OH-terminated α-cristobalite SiO<sub>2</sub>(101) with 4.9 single Si-OH groups per nm², band of the C-C stretch of CH bonded to two C and Ru (mixed with the bend of CH bonded to two C and Ru; scissor of CH2 bonded to C and Ru; one mode per cell) at the reacting site after the step O-H* + Ru(EtCp)(dmpd) → O-Ru(dmpd)* + EtCpH (dmpd = 2,4-dimethylpentadienyl), 1.6 nm² surface cell by PBEsol (remark: such values missed their lab check in r2SCAN+rVV10; the product may have lower forms) => ω<sub>harm</sub> 1482 cm-1